Crystal; Space group; Case; Functional; Remark; Result
BiO3Y; P3m1, no. 156; (1,1) superlattice; G0W0+BSE; -; refractive index at 589 nm with excitons 2.461
SnZr3; P63/mmc, no. 194; -; rev-vdW-DF2; doubtful: it includes the strain energy of another functional's geometry; energy of formation -0.38 eV per atom